Within DFT-r2SCAN, B22Be4Zr13 [P-6, no. 174] is found to have a theoretical band gap of 0.0 eV.
the YVO4(100)–Cr(110) interface was studied in r2SCAN+rVV10 (remark: this method failed a lab check: a work of adhesion's change between two substrates), where its contact angle equals 122 degrees.